Simulation summary

Q: What does PBE0-D3(BJ) give for gaseous [Y(OSiMe3)3]2?
A: The permanent dipole moment is 0.01 D, the HOMO eigenvalue is -7.40 eV, the calculated HOMO-LUMO energy gap is 6.65 eV, the zero point energy is 1811.8 kJ mol⁻¹, the standard entropy S° at 298 K is 1324 J/(mol K) and the harmonic frequency of the mode with the highest IR intensity is 964 1/cm.

Q: What does r²SCAN give for an In atom (bonded to 6 O; 3.54 Å from the defect) at an O vacancy (charge 0; the missing O was bonded to 2 In, 1 Ga and 1 Zn; nearest metals In at 1.8 Å, Zn at 1.9 Å, Ga at 2.2 Å, In at 2.7 Å and Zn at 3.2 Å) in a-InGaZnO4 (remark: not checked against measurements; a learned potential made the glass; with the core hole its sign may differ)?
A: The In 1s XPS binding energy shift (initial-state approximation) referenced to the mean of all In sites in the defect-free film is 0.04 eV and the In 1s BE shift (initial state only, same atom, defective minus pristine) is 0.06 eV.

Q: What does r2SCAN+rVV10 give for CO adsorbed on dried amorphous SiO2, with strained, exposed Si and 1.4 free OH per nm² (coverage 0.69 per nm², intact) (remark: one small patch, and a learned potential made the glass; the surface is metastable, as it has a lower form; at best metastable, as a reacted form is lower in r2SCAN+rVV10)?
A: The surface deformation energy is 0.02 eV, the adsorbate contribution to the deformation energy is 0.00 eV, the adsorbate-surface interaction energy E_int at the adsorbed geometry is -0.28 eV, the non-local van der Waals contribution to the adsorption energy is -0.12 eV, the ΔZPE of adsorption is 0.03 eV and the highest normal-mode wavenumber of the adsorbate in the harmonic approximation is 2207 1/cm.

Q: What does r2SCAN+rVV10 give for wurtzite GaN with In on 8.33% of the cation sites ((0001) film at +2% biaxial strain, one quasi-random Ga44In4N48 cell) (remark: not checked against measurements)?
A: The electromechanical coupling coefficient k_t² is 3.4 %.

Q: What does r2SCAN ΔSCF on r2SCAN+rVV10 geometries give for a C atom (in C3H9Si; bonded to 3 H and Si; one of 3 alike) of reacted SiMe3F (split into C3H9Si (on Si) and F (on Si)) on bare, unpassivated NiSi(010) (space group No. 62, Pnma setting, b shortest) (coverage 0.89 per nm²) (remark: not checked against measurements; the thin slab distorts; the surface is metastable, as it has a lower form; other products may be lower)?
A: The core-level C 1s binding-energy shift (relative to C bonded to 3 H and Si in gaseous SiMe3F, after adding the adsorbate-free surface's work function) is -1.79 eV, the initial-state part of the C 1s shift (relative to C bonded to 3 H and Si in gaseous SiMe3F, after adding the adsorbate-free surface's work function) is 0.33 eV and the final-state (screening) part of the C 1s shift (relative to C bonded to 3 H and Si in gaseous SiMe3F, after adding the adsorbate-free surface's work function) is -2.12 eV.

Task: estimate the RPBE on rescaled r2SCAN geometries (VASP) result for Ir substituting for Al at an intrinsic stacking fault (ISF) on (111) in Al [Fm-3m, cubic] (relative to its site in the bulk) (remark: not checked against measurements; a relaxation didn't converge; the reference site may not be converged).
Answer: relative energy of the site with local hexagonal stacking at a distance of 1.2 Å from the middle of the fault 0.095 eV, site energy ΔE in a cubic (ABC) stacking environment, 3.5 Å from the central plane of the planar defect 0.129 eV and site energy ΔE in a cubic (ABC) stacking environment, 5.8 Å from the central plane of the planar defect -0.085 eV

Task: estimate the r2SCAN+rVV10 result for HfO2 (polar orthorhombic, No. 29) doped with Mg and Ta on 6.25% and 12.5% of the cation sites respectively (stress-free, one quasi-random Hf26Ta4Mg2O64 cell, single domain, axis 1 the long one and 3 along the polarization as counted from fluorite).
Answer: clamped-ion piezoelectric constant e33 0.59 C/m², internal-strain term of e33 -2.06 C/m² and clamped-ion C33 458 GPa

Q: What does HSE06 ΔSCF on r2SCAN geometries give for a complex of O substituting for C and P substituting for C in 4H-SiC (4H polytype, charge +1, on the C site with 4 Si at 1.89 Å, atom: Si with 2 C at 1.86 to 1.87 Å, 1 P at 2.24 Å, 1 O at 2.35 Å and 1 Si at 2.51 Å, 2.2 Å from the defect) (remark: such values missed their lab check; the frozen core may make Si's shifts 10 to 20% too large)?
A: The Si 2p XPS chemical shift vs. the equivalent site in the defect-free crystal is 0.02 eV and the ΔEB(Si 2p) relative to the perfect-crystal Si site average is 0.03 eV.

Q: What does HISS + transition-state theory with r2SCAN prefactors give for O vacancy in amorphous In–Zn–O with a cation ratio In:Zn of 1:2 (156-atom sample no. 6) (remark: a learned potential made the glass; not checked against measurements; the highest saddle's energy is only estimated)?
A: The log10 diffusion coefficient (cm²/s) of the defect with charge +2 at T = 100 °C is -20.9, the log10 diffusion coefficient (cm²/s) of the defect with charge +2 at T = 200 °C is -16.3, the log10 diffusion coefficient (cm²/s) of the defect with charge +2 at T = 300 °C is -13.4 and the log10 diffusion coefficient (cm²/s) of the defect with charge +2 at T = 400 °C is -11.3.

Task: estimate the CCSD(T)//ωB97X-D3(BJ) result for the gas-phase ion-pair formation e⁻ + FeCpH → FeCp⁺ + H⁻ + e⁻ (remark: not checked against measurements).
Answer: reaction threshold energy from thermochemistry at 0 K 9.13 eV

Q: What does HISS give for near-interface oxygen vacancy in a-HfO2/a-InGaZn4O7 (1.0 Å into the amorphous HfO2 from interface 1, at a site bonded to 2 Hf + 1 Zn) (remark: one site in one model; one charge is only metastable; the defect moves or rebonds away from this site; not converged with the cell's size; a lower structure may be missing; the same calculation in HSE06 missed its lab check)?
A: The (+2/0) charge transition level above the VBM of amorphous InGaZn4O7 is 4.61 eV.

Task: estimate the RPBE ΔSCF on r2SCAN+rVV10 geometries result for a Cl atom (in Cl3Hf; bonded to Hf) of the adsorbed product of the step HfCl4 → HfCl3* + Cl* on bare Mo(110) (coverage 0.89 per nm²) (remark: its lab check passed, but had no case like this; the product may have lower forms; a charge-transfer final state, so the main line may lie higher).
Answer: Cl 2p3/2 core-level binding energy (CLBE, Fermi-level reference, aligned to one measured peak) 198.87 eV

Task: estimate the optB88-vdW//r2SCAN+rVV10 result for the reaction Hf(NO3)4 → HfN4O12* (with its ring open) at a full inhibitor layer of acetic acid (bound by AcOH → C2H3O2* + ½ H2; 6.7 per nm²), less one molecule per cell, on bare Cu(111) (1.48 nm² cell) (remark: not checked against measurements; the inhibitors move aside, over an unknown barrier; the top may be a constrained point on the way into the layer).
Answer: apparent activation energy relative to the separated reactants -0.40 eV and reaction barrier from the adsorbed state 0.56 eV

Q: What does r2SCAN+rVV10//rev-vdW-DF2 give for the dissociation of adsorbed Si2H6 into adsorbed SiH3SiH2 and H on O-precovered Ru(0001) (11.8 O atoms per nm²) (1.02 nm² cell) (remark: the same calculation in rev-vdW-DF2 missed its lab check on clean surfaces' barriers; any barrier to entering the layer is left out)?
A: The transition-state level on the energy profile, with the gas-phase reactant as zero is -0.72 eV.

Q: What does r2SCAN+rVV10 give for isolated Ti atom on a suspended pristine GaSe monolayer (remark: not checked against measurements; the highest hop lies on one face, not in the crossing; a lower state that displaces an atom of the sheet isn't counted)?
A: The energy barrier for passing through the monolayer from its lowest-energy site is 1.34 eV.

Q: What does r2SCAN+rVV10 give for SiH2(NEt2)2 adsorbed on β-Si3N4(0001) with 6.0 NH2 and 6.0 NH per nm² (coverage 0.67 per nm², intact)?
A: The shortest donor-H-to-acceptor distance in N-H···N hydrogen bonds from the surface is 2.35 angstrom and the maximum change in Si–N bond length upon adsorption is 0.011 angstrom.